Crystal  Space group  Case  Theory  Result  measured
scandium indium aluminum nitride Sc2InAlN4  Pmm2  Sn_Sc (site 2 of 4), 25% Sn doping  r²SCAN  unit cell dimension a 3.145 Å; lattice parameter b 4.464 Å; c-axis length 12.93 Å; mean dopant–neighbour distance over the 6 closest atoms 2.237 Å; relative change in volume per atom 2.631 %  -
rutile O2W  P42/mnm  -  r²SCAN  unit cell dimension a 4.981 Å; c-axis length 2.681 Å; ρ 10.77 g/cm^3; mean nearest-neighbour distance 1.971 Å; average distance d_avg from W to the 6 nearest atoms 2.024 Å  O2W (P21/c): density = 11.05 g/cm³
MoN2Na4O2  P-1  -  HSE06  unit cell dimension a 5.847 Å; lattice parameter b 5.880 Å; c-axis length 8.858 Å  -
ScNb2Al  P4/mmm  Zr substituting for Sc, 1 in 8  r²SCAN  unit cell dimension a 4.012 Å; c-axis length 4.580 Å; mean dopant–neighbour distance over the 12 closest atoms 2.980 Å; relative change in volume per atom 0.157 %  -